Ti₃N₂ (R-3c), (01-15)-oriented surface; DFT (r2SCAN); E_surf: 2.6 J m-2
Ca2Tc3O8 (C2/m), (42-1) surface; DFT (r2SCAN); E_surf: 1.2 J m-2
LaMnCuGe₂ (I-4m2), (001)-oriented surface; DFT (r2SCAN); E_surf: 1.2 J m-2
CoNiB (Pnma), (101)-oriented surface; DFT (r2SCAN); E_surf: 2.6 J m-2
Re₂FeB (P6₃/mmc), (10-10)-oriented surface; DFT (r2SCAN); E_surf: 3.0 J m-2
monoclinic N₂O₄ (P2₁/c), (101)-oriented surface; r2SCAN+rVV10; E_surf: 0.1 J m-2
Ti3NbFe6Sb4 (Cmm2), (100) surface; DFT (r2SCAN); E_surf: 1.5 J m-2
Cs₂Au₂Hg (I4/mmm), (114)-oriented surface; DFT (r2SCAN) (remark: perhaps lowered by a distortion); E_surf: 0.1 J m-2
Zr₂AgB₃ (R-3m), (0001)-oriented surface; DFT (r2SCAN); E_surf: 0.8 J m-2
Si₃N₄ (Imma), (001)-oriented surface; DFT (r2SCAN) (remark: may be polar); E_surf: 2.3 J m-2 [experiment: Si3N4 (phase not stated): mean surface energy 1.8 J/m² (clean powder surface)]
CaHgSn (Pnma), (100) surface; r2SCAN+rVV10; E_surf: 0.8 J m-2
NaIn₃ (C2/m), (101)-oriented surface; DFT (r2SCAN); E_surf: 0.5 J m-2